formula  symmetry  case  method  remark  result
aniline adsorbed on Si(100)-(2×1), with one OH and one H on each dimer, and every OH on the same side of the row  -  non-dissociative adsorption, θ = 0.85 nm⁻²  RPA+rSE@PBEsol//r²SCAN+rVV10  not checked against measurements  adsorption energy (negative if bound) -0.78 eV
Al3 Nb1  No. 139  atomic site-swapping disorder, tetragonal D022, degree of long-range order 0.89 on a scale from 0 for random to 1 for ordered  LDA on PBEsol geometries  -  electronic density of states at the Fermi energy, N(EF) 0.28 states/(eV atom); E − E_perfect per atom 0.093 eV atom⁻¹
beta-Si3N4  P63/m  Mn on Si's site, net spin 4 μB at charge -1 and 5 μB at charge -2  DFT-HSE06  -  configuration-coordinate difference ΔQ between the q = -1 and q = -2 equilibrium geometries 1.03 amu^½ Å; max. atomic displacement, -1/-2 0.11 Å
Ru interstitial in carbon-doped oxide (SiCOH) with CH3:Si = 2:3  -  charge state +1, EF at midgap, averaged over the lowest-energy site of each cell  DFT-r2SCAN  not checked against measurements; the glass is a bond-switching model  E_sol vs. bulk Ru 4.92 eV; incorporation energy relative to an isolated Ru atom -1.35 eV
antipolar orthorhombic (Pbca) HfO2 with Si on 6.25% of the cation sites  -  clamped to the polar phase's (111) plane at 0% biaxial strain, in its own lowest orientation, one quasi-random Hf30Si2O64 cell  r²SCAN+rVV10  -  mean net Bader charge of Si 3.27 e; mean net Bader charge of Hf 2.73 e; mean net Bader charge of O -1.38 e
GeH4/monoclinic ZrO2(-111) adsorption system, bare surface  -  non-dissociative adsorption, θ = 0.75 nm⁻²  RPBE-D3//r²SCAN+rVV10  not checked against measurements  adsorption energy (negative if bound) -0.39 eV
α-cristobalite SiO2(101) surface with 4.9 single silanol groups per nm²  -  gain peak (mostly the antisymmetric Si-O stretch of O bonded to two Si) in the infrared difference spectrum (after less before, reacting groups only, field normal to the surface, 20 cm-1 line width) of the step O-SiH3* + H2O → O-SiH2(OH)* + H2 (earlier: SiH3(NiPr2) binds at O-H and loses NiPr2 as HNiPr2), lateral cell size 1.6 nm²  r²SCAN+rVV10  such values missed their lab check in r2SCAN+rVV10; the product may have lower forms  harmonic frequency 1178 cm-1
single gas-phase pair of neutral Ca and Br atoms  -  lowest state found, E(AB) − E(A) − E(B)  scalar-relativistic ωB97M-V  not checked against measurements  interatomic potential at 0.25 Å 7677.4 eV; interatomic potential at 0.3 Å 5004.8 eV; interatomic potential at 0.35 Å 3458.9 eV; interatomic potential at 0.4 Å 2486.4 eV; interatomic potential at 0.45 Å 1766.1 eV; interatomic potential at 0.5 Å 1273.8 eV
bare Mo(110) slab  -  C atom (bonded to H and 2 C, and to Mo of the surface; C-C 1.43 to 1.46 Å, C-surface Mo 2.21 Å; one of 2 alike) of intact adsorbed benzaldehyde, θ = 0.89 nm⁻²  RPBE ΔSCF on r²SCAN+rVV10 geometries  not checked against measurements  core-level C 1s binding-energy shift (relative to C bonded to H and 2 C in gaseous benzaldehyde, 1.38 and 1.39 Å from its heavy neighbours, after adding the adsorbate-free surface's work function) -2.17 eV
the gas-phase dissociative ionization e⁻ + SiFClBr → SiClBr + F⁺ + 2 e⁻  -  -  B2GP-PLYP-D3(BJ)//ωB97X-D3(BJ)  not checked against measurements  Eth (thermochemical, 0 K) 22.01 eV
low-density amorphous InGaZnO4 (5.53 g/cm³)  -  O atom (bonded to 1 Ga and 2 Zn; 3.95 Å from the defect) at an O vacancy (charge +2; the missing O was bonded to 2 In and 1 Ga; nearest metals In at 2.2 Å, Ga at 2.3 Å, In at 2.4 Å, In at 3.3 Å and Ga at 3.6 Å)  DFT-r2SCAN  not checked against measurements; a learned potential made the glass; without the cell's charged background, about 0.2 eV higher per unit of positive charge; with the core hole its sign may differ  initial-state O 1s core-level shift (CLS) from the mean O binding energy in the defect-free film -0.17 eV; initial-state contribution to the O 1s binding energy shift, referenced to the same atom with no defect present -0.05 eV
wurtzite Al0.75Sc0.25N alloyed with La at 8.33% of the cation sites  -  (0001) film, in-plane biaxial strain -1%, a single quasi-random Al32Sc12La4N48 configuration, best (lowest) unconstrained path found for reversing P in 48 f.u.  DFT-r2SCAN  not checked against measurements  ferroelectric switching barrier 58.7 meV per formula unit
hexagonal La2O3  P-3m1  Al on La's site next to interstitial O, in its lowest form at each charge  DFT-HSE06  not checked against measurements  P_min (q = -2, EF at VBM), lowest principal value of the elastic dipole tensor Pij (P > 0 for expansion) -0.6 eV; middle eigenvalue of the elastic dipole tensor, charge state -2, EF at the valence band maximum (positive for lattice expansion) 2.9 eV; highest elastic dipole principal value for the defect with charge -2, Fermi level at the top of the valence band (expansion positive) 7.0 eV
amorphous mixed oxide of indium, gallium and zinc in the atomic proportions 3:1:2  -  O atom (bonded to 1 In, 1 Ga and 2 Zn at 1.87 to 2.20 Å) (the lower in coupling of 2 such), quenched structure 6, no defects  r²SCAN with semicore states  such values missed their lab check; a learned potential made the glass  ¹⁷O quadrupolar coupling constant C_Q -2.09 MHz
amorphous In-Ga oxide (In:Ga = 3:1)  -  -  DFT-r2SCAN  a learned potential made the glass; this method's gaps are too narrow, to judge by measurements; larger cells give narrower gaps  calculated band gap counting localized tail states as band states 1.30 eV
Cl⁺ fragment ion production via e⁻ + BCl2(NSi2H6) → BCl(NSi2H6) + Cl⁺ + 2e⁻ in the gas phase  -  -  B2GP-PLYP-D3(BJ)//ωB97X-D3(BJ)  not checked against measurements  Eth (thermochemical, 0 K) 17.94 eV
layered hexagonal (held flat) Al0.75Sc0.25N with Gd on 12.5% of the cation sites  -  stress-free, one quasi-random Al30Sc12Gd6N48 cell  DFT (LDA)  not checked against measurements  a-axis length 3.468 Å; c-axis lattice constant 4.344 Å
zinc-blende SiGe  F-43m  interstitial Zn, an ordered alloy, net spin 0 μB at charge +2 and 1 μB at charge +1  DD-r²SCAN  such barriers missed their lab check, and real ones can be far lower  classical barrier to hole trapping by the defect in charge state +1, from configuration-coordinate curves 0.07 eV; ΔEb for h⁺ capture (Marcus), initial charge state +1 0.08 eV
single gas-phase pair of neutral Be and Xe atoms  -  lowest state found, E(AB) − E(A) − E(B)  scalar-relativistic MP2  not checked against measurements  interatomic potential at 2.8 Å 0.406 eV; interatomic potential at 3 Å 0.239 eV; interatomic potential at 3.25 Å 0.111 eV; interatomic potential at 3.5 Å 0.041 eV; interatomic potential at 3.75 Å 0.006 eV
amorphous mixed oxide of indium, gallium and zinc in the atomic proportions 10:1:1  -  In atom (bonded to 5 O; 2.55 Å from the defect) at interstitial H (charge -1; as a hydroxyl; nearest metals In at 2.5 Å, In at 2.6 Å, In at 2.8 Å, In at 2.8 Å and Zn at 3.4 Å)  DFT-r2SCAN  not checked against measurements; a learned potential made the glass; it may ionize in a larger cell; metals trap two of the electrons, and in HSE06 such forms are almost never as stable as charge +1; without the cell's charged background, about 0.2 eV higher per unit of positive charge; with the core hole its sign may differ  initial-state In 1s core-level shift (CLS) from the mean In binding energy in the defect-free film 0.28 eV; initial-state contribution to the In 1s binding energy shift, referenced to the same atom with no defect present 0.09 eV
the aqueous cleavage of the Zr-O bond of Zr(OH)3-OZr(OH)3 (a cluster model of ZrO2) by HF  -  3 further explicit waters, etchant at 1 mol/L, a path on which the metal first binds the new group  ωB97M-V/C-PCM//B3LYP-D4  this method missed its lab check; the change with temperature is unreliable; the metal has fewer neighbors than in many solids, so may react far more easily than its film; the metal may hold too few waters; ωB97M-V's barriers on metals are below measured ones; forms with a further bridge, which can be much lower, were left out  log10 of the per-bond transition state theory rate in s⁻¹ at 80 °C in 1 M etchant 2.8
(100)-oriented TiO2/GeO2 superlattice in the rutile structure  -  P2/m phase, 7/1 cation-layer periodicity, no external stress  HSE06 on r²SCAN+rVV10 geometries  not checked against measurements  calculated band gap 3.3 eV
cyclo[CH(SiCl)CHCHCHCH](ads) on CoSi(100), Co/Si-terminated  -  -  RPBE//rev-vdW-DF2  the same calculation in rev-vdW-DF2 missed its lab check  formation energy with HCl(g), SiH4(g), CH4(g) and H2(g) as reference species 5.34 eV
organosilicate glass (SiCOH) with one methyl group to three Si (modelled as Si30C10O55H30)  -  one N2 molecule, at one cell's bottleneck, centred 1.83 Å from the nearest atom of the undisturbed glass, closest contact N to H 2.46 Å  PBE0-D3(BJ) on r²SCAN+rVV10 geometries  not checked against measurements; the glass is a bond-switching model  overall permeation barrier along the optimal minimum-energy path (MEP) through the glass, referenced to the isolated gas species 0.41 eV; diffusion energy barrier ΔE_diff (top of the easiest pathway through the glass, with the lowest-energy site as zero) 0.64 eV